{"compound": "gaseous BCl2(OtBu)", "system": "name: (tert-butoxy)dichloroborane", "method": "G0W0@ωB97X-D3(BJ)//ωB97X-D3(BJ)", "BE of occupied level 13 (levels counted from the highest, degeneracies grouped) [eV]": 16.2, "BE of occupied level 14 (levels counted from the highest, degeneracies grouped) [eV]": 17.3}
{"compound": "monoclinic ZrO₂(-111) hydroxylated to 4.5 bridged OH groups/nm²", "system": "Si atom (bonded to H and 3 N) of intact adsorbed SiH(NMe2)3, adsorbate coverage of 0.75 per nm²", "method": "r2SCAN ΔSCF on r2SCAN+rVV10 geometries", "remark": "not checked against measurements; a bond of the surface opens", "Si 2p3/2 binding energy shift referenced to Si bonded to H and 3 N in gaseous SiH(NMe2)3 [eV]": 0.27, "initial-state part of the Si 2p3/2 shift (relative to Si bonded to H and 3 N in gaseous SiH(NMe2)3) [eV]": 1.43, "final-state (screening) part of the Si 2p3/2 shift (relative to Si bonded to H and 3 N in gaseous SiH(NMe2)3) [eV]": -1.16}
{"compound": "uncovered (110) surface of GeO₂ with the rutile structure", "system": "ordered monolayer of the carboxylic acid C11H5F17O2 (R-COOH → RCOO* + H*, R = 1H,1H,2H,2H-perfluorodecyl, H* on a surface anion), Γ = 2.8 molecules nm⁻², 1/cell", "method": "rev-vdW-DF2", "remark": "sensitive to the slab's thickness", "number of gauche torsions along the tails, Ng [per cell]": 0, "mean molecule–substrate bond count [per molecule]": 2, "average O–Ge bond length (molecule–surface) [Å]": 2.01}
{"compound": "reaction Mo(CH3NCH2)(N(CH3)2)3* → Mo(N(CH3)2)3* + CH3NCH2* on Mo/Si-terminated tetragonal MoSi2(110)", "method": "RPBE//rev-vdW-DF2", "energy barrier for the surface reaction from the adsorbed initial state [eV]": 0.73}
{"compound": "O vacancy near the interface of SiO₂ on polar Al₀.₂₅Ga₀.₇₅N surfaces", "system": "5.9 Å into the amorphous SiO2 from interface 1, the metal face, (0001), of Al0.25Ga0.75N against SiO2, total charge 0, reaction: among the atoms of Si-Si + H2, a step that breaks H-H and forms Si-H and Si-H", "method": "HISS", "remark": "one path at one site in one model; may include a change elsewhere in the stack; not checked against measurements", "ΔEFS vs. neutral site + H₂(g) [eV]": -3.08}
{"compound": "N vacancy near the pseudomorphic Al₀.₅Ga₀.₅N/GaN(0001) interface", "system": "3.6 Å into GaN from interface 2, N-polarity (000-1) face of GaN touching Al₀.₅Ga₀.₅N, 4 bonds to Ga", "method": "HISS", "remark": "one site in one model; shallow levels aren't counted", "charge state with minimum formation energy at the GaN VBM [e]": 3, "favored charge state under n-type-limit conditions, EF = EC of GaN [e]": -1}
{"compound": "HF₂⁻-induced Si–Si cleavage of SiH(SiH₃)₂-SiH₃ in water (cluster model for Si)", "system": "no added explicit water, 1 mol L⁻¹ etchant, alternative associative mechanism to the lowest-lying path found", "method": "LC-ωPBE-D3(BJ)/SMD//B3LYP-D4", "remark": "this method missed its lab check; with so few waters the barrier may be far off", "effective activation Gibbs energy at 25 °C (maximum rise above the lowest preceding minimum, reactants included) [kJ mol⁻¹]": 109.2}
{"compound": "a regular Si atom (as a self-trapping site) near the interface of SiO2 on the polar faces of 4H-SiC", "system": "5.3 Å into the amorphous SiO2 from interface 2, the C face, (000-1), of 4H-SiC against SiO2, at a site bonded to 4 O", "method": "HSE06 hybrid DFT", "remark": "one site in one model", "total spin magnetization in charge state 0 [μB]": 0.00}
{"compound": "oxidation of the Si–Ge bond in SiGe (modeled by the cluster SiH₂(OH)-GeH₃) by H₂O₂ combined with NH₃ in aqueous solution", "system": "3 additional explicit water molecules, 1 M preassociated etchant, stepwise oxidation", "method": "ωB97M-V/SMD//B3LYP-D4", "remark": "this method missed its lab check; ωB97M-V's barriers for Ge and SiGe are far above those from measured etch rates", "gas-phase ΔEel part of the activation Gibbs energy at 25 °C [kJ mol⁻¹]": -6.5, "contribution of implicit solvation to the free energy of activation at 25 °C [kJ mol⁻¹]": -12.7, "contribution of the zero-point energy change to the free energy of activation at 25 °C [kJ mol⁻¹]": 8.8, "ΔH‡_thermal (25 °C, excl. ZPE) [kJ mol⁻¹]": -1.9, "ΔG‡ − ΔH‡ at 25 °C (entropic term, −TΔS‡) [kJ mol⁻¹]": 58.0}
{"compound": "polar orthorhombic (Pca21) ZrO2 with Sc on 3.12% of the cation sites and Cl on 1.56% of the anion sites", "system": "stress-free, one quasi-random Zr31ScO63Cl cell, lowest unconstrained path found for polarization reversal in 32 formula units", "method": "DFT-LDA", "remark": "not checked against measurements; the saddle is unconfirmed", "ferroelectric switching energy barrier [meV per formula unit]": 40.3}
{"compound": "non-crystalline HfO₂ confined between the (001) faces of two Ti₃AlC electrodes", "system": "O atom (bonded to 4 Hf at 2.03 to 2.81 Å; 3.4 Å from the defect's centre; 4.5 Å into the amorphous HfO2 from the electrode's outer plane) at N on O's site (1.6 Å into the amorphous HfO2 from the electrode's outer plane) in a stack", "method": "LAK ΔSCF on r2SCAN geometries", "remark": "atoms' shifts narrowly missed their lab check; one small model of the interface; the stack's own moments are left out", "ΔEB(O 1s) relative to the same atom in the defect-free system [eV]": -0.13}
{"compound": "substitutional Mn at the Ni site of the Si-terminated NiSi₂(111)/Ti-terminated TiN(111) coincident-site heterointerface", "system": "1 solute per 0.88 nm², 7:12 surface unit cell match, twist angle 10.9°, TiN strain -2.8% and -2.8%", "method": "r2SCAN meta-GGA", "remark": "not checked against measurements; an idealized interface, with no sites tried inside the TiN; the conductor would break within itself first", "EFS^seg, bulk NiSi₂ substitutional site to NiSi₂ fracture surface (negative if bound) [eV]": 0.66}
{"compound": "MoN", "space_group": "Pnma, no. 62", "system": "diffusion of interstitial P, resting configuration: P substituting for N, displaced N atom pushed off its site, minimum-diffusivity direction [100]", "method": "r2SCAN+rVV10 + harmonic transition-state theory on rescaled r2SCAN geometries and vibrations", "remark": "not checked against measurements; the small cell strains the interstitial, raising its energy; the small cell strains the saddle, raising its energy; one saddle of the network is mostly a move of host atoms, with an assumed prefactor; a lower path may have been missed; most of the impurity would be trapped at vacancies, so a measured diffusivity would be lower; reaching this path from the most stable site may cost more", "log₁₀[D(100 °C)/(m² s⁻¹)]": -59.3, "log₁₀[D(400 °C)/(m² s⁻¹)]": -35.8, "log₁₀[D(800 °C)/(m² s⁻¹)]": -24.9, "Arrhenius activation energy Ea of diffusion at 400 °C [eV]": 3.90, "log10 of the diffusion pre-exponential factor D0 (m²/s) at 400 °C": -6.6}
{"compound": "Cu", "space_group": "Fm-3m, no. 225", "system": "magnesium impurity atom on the (111) facet, 12.4 Å terraces separated by type-A steps on unreconstructed (557), one Mg for every 7.6 Å of step, taking Mg embedded at a topmost-layer Cu site in the terrace center as the reference", "method": "r2SCAN+rVV10 on rescaled PBEsol geometries", "remark": "not checked against measurements", "site energy for substitution of a step-edge Cu atom [eV]": -0.21, "site energy E_site of an impurity substituting for an outermost-layer Cu atom at the bottom of the step [eV]": 0.16, "site energy as a step-attached adatom (extra Cu atom referenced to the bulk) [eV]": -0.16, "site energy of the solute adsorbed on the terrace, with a bulk reservoir for the extra copper atom [eV]": 0.37}
{"compound": "MoC", "space_group": "P-6m2, no. 187", "system": "diffusion of interstitial vanadium", "method": "optB86b-vdW on r2SCAN geometries", "remark": "not checked against measurements", "migration barrier within the (001) plane [eV]": 1.66, "upper bound on the 3D migration barrier [eV]": 3.00, "dissolution energy of V at the rate-limiting saddle point (reference: bulk vanadium) [eV]": 7.98}
{"compound": "4H-SiC", "system": "F-Ti pair (F_C–Ti_Si), 4H polytype, charge state 0, C1 symmetry, close to Cs", "method": "HSE06 at r2SCAN's lattice", "F–Si bond length at the defect [Å]": 1.615}
{"compound": "zinc-blende GaAs", "space_group": "F-43m", "system": "As on Ga's site next to Ga on As's site, charge +1, spin 1/2, about Cs symmetry, nucleus: Ga with 3 Ga at 2.39 to 2.49 Å and 1 As at 2.52 Å, part of the defect and with the most spin", "method": "r2SCAN on HSE06 geometries", "remark": "probably depends on the cell's size; sensitive to the k-mesh; the isotropic part lacks core polarization; in a test radical the isotropic part was over 25% off the all-electron value", "⁶⁹Ga isotropic hyperfine coupling [MHz]": -110, "axial hyperfine coupling constant b of ⁶⁹Ga (with A∥ = a + 2b) [MHz]": 74.0}
{"compound": "Si:Mn (Fd-3m, [Mn] = 7.7×10²⁰ cm⁻³, 1.56% of Si sites)", "system": "regular array of uncharged dopant atoms, r2SCAN-optimized cell of the undoped host, site point group -43m, spin-orbit effects omitted", "method": "LAK on r2SCAN geometries", "remark": "not checked against measurements; the valence band edge is ill-defined", "computed centroid of the lowest majority-spin Mn-d-derived gap state relative to E_VBM [eV]": 0.41, "computed bottom of the lowest majority-spin Mn d level in the gap (above the valence band edge) [eV]": 0.16, "computed top of the lowest majority-spin Mn d level in the gap above the valence band edge [eV]": 0.78, "filling of the lowest majority-spin Mn d level in the forbidden gap [%]": 53, "share on Mn of the lowest majority-spin Mn d level in the gap [%]": 32}
{"compound": "PF* → F* + P* on Co/Si-terminated CoSi₂(110)", "method": "RPBE//rev-vdW-DF2", "remark": "not checked against measurements", "surface reaction energy ΔE, each adsorbate in its own cell [eV]": -1.27}
{"compound": "interstitial H near the interface of ZrO2/SiO2 on Si(001)", "system": "0.4 Å into the amorphous ZrO2 from interface 2, the first interface of SiO2 with ZrO2, bonded to 1 O at charge +1, bonded to 2 Zr at charge -1", "method": "HISS", "remark": "one site in one model; one charge is only metastable; the H stays a proton, with its electrons on the stack's own atoms; its depth differs with its charge; the same calculation in HSE06 missed its lab check", "E(0/-1) − EV, with EV of Si [eV]": -0.26}
{"compound": "amorphous indium gallium oxide with an atomic In:Ga ratio of 2:1", "system": "In atom (bonded to 5 O at 2.07 to 2.24 Å), non-defective cell, melt-quench realization 4", "method": "r2SCAN with semicore states", "remark": "such values missed their lab check, which had only other elements; a learned potential made the glass", "C_Q (e²qQ/h) of ¹¹⁵In [MHz]": 305}
{"compound": "amorphous In-Zn oxide (In:Zn = 1:3)", "system": "O atom (bonded to 1 In and 3 Zn at 1.94 to 2.15 Å), defect-free, quenched sample 6", "method": "LAK on r2SCAN geometries", "remark": "such values missed their lab check; a learned potential made the glass", "¹⁷O quadrupolar coupling constant C_Q [MHz]": -1.97}
{"compound": "AlN", "system": "B-Sc pair (B_Al–Sc_Al), charge -1, spin 1/2, about C1 symmetry, nucleus: Sc with 5 N at 2.08 to 2.86 Å, part of the defect and with the most spin", "method": "HSE06 hybrid DFT", "remark": "transition-metal guests' couplings missed their lab check; the orbital term is left out, and may be large", "smallest-magnitude principal value of the ⁴⁵Sc hyperfine tensor [MHz]": 3.81, "principal ⁴⁵Sc hyperfine coupling constant (second largest in magnitude) [MHz]": 23.7, "scandium-45 principal hyperfine parameter of greatest magnitude [MHz]": 74.5, "core spin-polarisation part of the isotropic HFCC of scandium-45 [MHz]": -49.5}
{"compound": "cleavage of the Ge–O bond by H₃PO₄ in water for the Ge(OH)₃-OGe(OH)₃ cluster model of GeO₂", "system": "associative attack at 1 molar etchant, with 2 more water molecules included explicitly", "method": "r2SCAN-D4/SMD//B3LYP-D4", "remark": "this method missed its lab check; the change with temperature is unreliable", "per-bond log10 TST rate (rate in s⁻¹) for 1 M etchant at T = 80 °C": 8.2, "per-bond log10 TST rate (rate in s⁻¹) for 1 M etchant at T = 160 °C": 7.0}